Simulation summary

ZrAsS (space group Immm), (1 0 0)-oriented surface, d_slab = 3.6 Å by HSE06 → VBM depth below vacuum 4.1 eV
Ta₄Al₅ (space group I4/mmm), Pb_Al defect (next to 8 Al and 4 Ta), substituted fraction x = 1/15 by r2SCAN+rVV10 → density of states within about 0.4 eV of the Fermi energy 0.414 states/eV per atom
TiWO₄ (space group Pnc2) by PBEsol → formation energy from the elements -2.5 eV/atom
La₄RhPd (space group P4/mcc), neutral Oᵢ defect, 24-atom supercell, elemental reference states by HSE06 (remark: doubtful: it includes the strain energy of another functional's geometry) → defect formation enthalpy ΔH_f -4.9 eV
LaPdHg (space group P6̄2m), (101̄0)-oriented surface, d_slab = 6.7 Å by SCAN+rVV10 → electron work function 3.1 eV
Ta₃W₂Mo₂ (space group P1̄), (0 1 0)-oriented surface, d_slab = 11.9 Å by rev-vdW-DF2 (remark: doubtful: it includes the strain energy of another functional's geometry) → specific surface energy 3.5 J/m²
SrCaB₄C₄ (space group I422) by PBEsol → formation energy from the elements -0.3 eV/atom
Y₃IrPtAgIn₃ (space group P3) by PBEsol → lattice parameter a 7.667 angstrom, c-axis length 3.764 angstrom
MgRh₂PdB (space group P2/m), Li_Pd defect, substituted fraction x = 1/6 by MACE-MPA-0 (machine-learned potential) → substitutional energy 0.3 eV
Fe3Ni3Pt8In2 (space group Fmm2) by HSE06 → net magnetization 1.0 Bohr magnetons per atom
delafossite AgInO₂ (space group R3̄m), Ga_Ag defect, substituted fraction x = 1/7 by WC (remark: doubtful: it includes the strain energy of another functional's geometry) → substitutional energy -0.9 eV
CaEuPBr (space group P2/m) by HSE12 → calculated band gap 1.1 eV
Sr₃Sb₂S₄Te₂ (space group R3̄m), neutral Teᵢ defect, 33-atom supercell, elemental reference states by rev-vdW-DF2 (remark: doubtful: it relaxed to a cell whose proportions differ from the given one's by over 8%) → defect formation enthalpy ΔH_f 2.1 eV
TiAlV₂C₄ (space group C2/m), (0 1 0)-oriented surface, d_slab = 5.9 Å by HSE06 (remark: doubtful: it includes the strain energy of another functional's geometry) → specific surface energy 3.1 J/m²
A15 Mo₃Al, Zr_Al defect, substituted fraction x = 1/8 by PBEsol → density of states within about 0.4 eV of the Fermi energy 0.483 states/eV per atom
In₂AlAs₃ (space group Cmc2₁), (1 1 0)-oriented surface, d_slab = 12.4 Å by r2SCAN → specific surface energy 0.6 J/m²
matlockite-type GdOCl, (1 0 0)-oriented surface, d_slab = 7.8 Å by r2SCAN → specific surface energy 0.8 J/m²
HfZrTi₂S₄Se₄ (space group C2/m) by r2SCAN+D3(BJ) → density of states within about 0.4 eV of the Fermi energy 0.300 states/eV per atom, energy relative to the composition-weighted average of HfTiS₂Se₂ and ZrTiS₂Se₂ in their P3̄m1 forms 0.308 meV/atom
La₃Zn₂Al (space group P4/mmm), (1 1 0)-oriented surface, d_slab = 13.0 Å by optB88-vdW → electron work function 3.2 eV
MgCd₂Zn₃Se₆ (space group Cm), neutral Zn_Cd defect (site 1 of 2), 36-atom supercell, elemental reference states by MACE-MPA-0 (machine-learned potential) → defect formation enthalpy ΔH_f -0.2 eV
Cd₂HgSSe₂ (space group P3m1), (112̄0)-oriented surface, d_slab = 10.6 Å by r2SCAN+SOC → calculated band gap 1.3 eV
ordered Cd₀.₇₅Hg₀.₂₅Se (space group Pmc2₁), (1 1 0)-oriented surface, d_slab = 11.3 Å by HSE06 → VBM depth below vacuum 6.2 eV
Heusler MnPd₂In, Mg_Mn defect, substituted fraction x = 1/8 by PBEsol → density of states within about 0.4 eV of the Fermi energy 0.486 states/eV per atom, near-E_F spin polarization -23.87 %, net spin magnetic moment per cell 29.37 μ_B, maximum local spin moment 3.985 μ_B
SrIn₅ (space group P6/mmm), (101̄0)-oriented surface, d_slab = 13.4 Å by r2SCAN+rVV10 → electron work function 4.1 eV
Hf₂Nb₂Zn (space group I4/mmm), (1 1 0)-oriented surface, d_slab = 9.4 Å by vdW-DF2 → electron work function 4.0 eV
AuCoS₂ (space group R3̄m) by PBEsol → atomic volume 16 Å^3/atom
fluorite-type CoSi₂, Ge_Co defect, substituted fraction x = 1/8 by PBEsol → substitutional energy 2.6 eV
ZrF (space group P4₂/mmc) by MS2 → density of states within about 0.4 eV of the Fermi energy 0.751 states/eV per atom
AgInSe₂ (space group Pna2₁), (1 0 0)-oriented surface, d_slab = 3.7 Å by r2SCAN+rVV10 → conduction band minimum below the vacuum level 3.7 eV
NaTlO₂ (space group I4₁/amd), (1 0 1)-oriented surface, d_slab = 8.5 Å by r2SCAN → conduction band minimum below the vacuum level 3.5 eV
MgPt5Ga (space group P4/mmm) by HISS → density of states within about 0.4 eV of the Fermi energy 0.519 states/eV per atom
Hf10In3Sb3 (space group P-62m), neutral O interstitial, 32-atom cell by N12 → density of states within about 0.4 eV of the Fermi energy 0.620 states/eV per atom